Calculated properties

Calculations on a neutral niobium-site vacancy (VNb) (site 2 of 3) in ordered Ta₂.₅Nb₁.₅CN [P3m1] (48-atom supercell, referenced to the pure elements) with r2SCAN yield a formation energy of 3.15 eV.
With r2SCAN, we obtain for Au₄InSnSb₂ [I4/mmm] a lattice parameter a of 5.676 Å and a unit cell dimension c of 11.47 Å.
Calculations on an isolated sheet of LaAt₃ [Cmcm] (1L) with r²SCAN+D4 yield a calculated E_g (direct) of 2.183 eV.
With WC, we obtain for a bismuth atom occupying a tellurium lattice site (BiTe) (site 2 of 3) in ordered Mg₀.₄Cd₀.₆Se₀.₄Te₀.₆ [Cm] (1 out of 9) a calculated width of the largest electronic gap close to E_F of 0.526 eV and a calculated HOMO-LUMO energy gap ΔE_HL of 0.000 eV.
Calculations on YTi₂Pd₉ [P4/mmm] with r2SCAN yield a lattice parameter a of 3.962 Å and a unit cell dimension c of 11.87 Å.
With PET-OMAD-S (machine-learned potential), we obtain for Sc₂Nb₃C₄ [C2/m] an average volume per atom of 12.7 Å³ per atom.
With vdW-DF2, we obtain for Bi substituting for Zr in MgZr3N [Pm-3m] (1 in 24) a D(E) averaged from about 0.4 eV below to about 0.4 eV above E_F of 0.662 states/eV per atom.
Calculations on FePtCo₂Mn₈ [Pm] with LDA (remark: doubtful: it includes the strain energy of another functional's geometry) yield a mixing enthalpy with respect to P21/m FeCoMn₄ and P21/m PtCoMn₄ of 2.352 meV atom⁻¹.